DFT results

bare Pt(111) vs. methylated a-SiO2 as a SiOCH model (2.8 nm⁻² Si-CH3, 1.4 nm⁻² OH), initial uptake of tricarbonyl(2,3-dimethylbutadiene)ruthenium with no inhibitor, precursor at 10 Pa by transition-state theory on rev-vdW-DF2//r²SCAN+rVV10 (no better than guessing on published processes) (remark: this method missed its lab check on sticking probabilities; first steps on ideal surfaces, not a film's selectivity; one patch of a glass that a learned potential made; the limits are for a further step that takes 1 s or no time; the slab may have a lower form; this approach missed its lab check on selectivity; uptake on Pt(111) may be too high; uptake on SiOCH may be too low) → lower bound on log10(r_uptake on Pt(111) / r_uptake on SiOCH) at 250 °C 12.6, lower bound on log10(r_uptake on Pt(111) / r_uptake on SiOCH) at 350 °C 11.6, upper limit of the common logarithm of the uptake rate on Pt(111) divided by that on SiOCH, 250 °C 15.0, upper limit of the common logarithm of the uptake rate on Pt(111) divided by that on SiOCH, 350 °C 14.0